{"formula": "Al₂In₂ScN₅", "sg": "Cm", "xc": "DFT-PBEsol", "remark": "doubtful", "hole mass (harmonic mean over directions) [m_e]": 1.445}
{"formula": "LaPt3Al2", "sg": "Cmcm", "case": "(110) surface, 19.0 Å film", "xc": "DFT-r2SCAN", "surface energy [J/m2]": 1.57}
{"formula": "AgSn4", "sg": "C2/m", "xc": "DFT-r2SCAN", "density of states within about 0.4 eV of the Fermi level [states/eV per atom]": 0.420}
{"formula": "scheelite-type CaMoO4", "sg": "I41/a", "case": "(001) surface, 8.5 Å film", "xc": "CHGNet 0.3.0 (machine-learned potential)", "surface energy [J/m2]": 0.28}
{"formula": "LaNiAs2", "sg": "P4/nmm", "case": "(100) surface, 7.9 Å film", "xc": "BLYP", "density of states within about 0.2 eV of the Fermi level [states/eV per atom]": 0.767}
{"formula": "Pt₃Rh₂Ir₂Fe₂", "sg": "Cm", "xc": "DFT-HSE06", "remark": "not the ground state", "calculated band gap [eV]": 0.00}
{"formula": "AlAg₂F₅", "case": "(010) slab, about 14 Å thick (on the ordered crystal's own axes), with H for the outermost F", "xc": "DFT-PBEsol", "calculated band gap [eV]": 1.05}
{"formula": "InHf₃N₂", "sg": "P6₃/mmc", "xc": "DFT-r2SCAN", "lattice constant a [Å]": 3.200, "lattice constant c [Å]": 20.27}
{"formula": "Cu₄MnSc₅", "sg": "P4/mmm", "xc": "HISS", "net magnetic moment [μB/atom]": 0.34}
{"formula": "Al₂Ga₂Mn₃", "case": "(100) slab, about 8 Å thick (on the ordered crystal's own axes)", "xc": "DFT-HSE06", "calculated band gap [eV]": 0.00}
{"formula": "Ag₂RuO₂F₄", "sg": "C2/m", "xc": "DFT (LDA)", "volume [Å³/atom]": 12.3}
{"formula": "Sc₄Y₄As₄BiSb₃", "sg": "R3m", "xc": "DFT-PBEsol", "formation energy [eV/atom]": -1.24}